Computed values

cubic VRh3 (Pm-3m) / SCAN / formation enthalpy: -0.45 eV atom⁻¹
tetragonal Si3Ge2Sn (I-4m2), uniaxial [001] strain of -1.2% / r2SCAN / E_strain: 1.119 meV atom⁻¹ / applied uniaxial stress (σ > 0 for tension): -1.237 GPa
tetragonal cadmium(II) oxide (P4_2/mnm) / PBEsol (remark: doubtful: two programs disagree under PBEsol) / directionally averaged linear coefficient of thermal expansion (CTE) at 300 K: 0.064 10⁻⁶/K; vs measured: CdO (NaCl type, Fm-3m): linear thermal expansion coefficient 13.4 10⁻⁶/K (mean coefficient on heating, labelled alpha-1000)
tetragonal Pd8Te (I4/mmm) / GFN1-xTB (tight binding) (remark: without LO-TO splitting) / highest optical phonon frequency at Γ: 182 cm⁻¹